Computed values

Compound	Case	Method	Remark	Difference of the Zr 3d binding energy from that of gaseous ZrF4 (the solid's counted from the Fermi level, and the gas's from the vacuum level) [eV]
amorphous ZrO2 between TiN(001) electrodes with 5.2 more O per nm²	Zr atom (bonded to 5 O at 1.94 to 2.32 Å; 3.4 Å into the amorphous ZrO2 from the electrode's outer plane) in a stack	LAK ΔSCF on r²SCAN geometries	atoms' shifts narrowly missed their lab check; one small model of the interface; a final state screened by an electron from the metal, up to 1 eV under the poorly screened one; the oxide's binding energies are probably too high	-9.08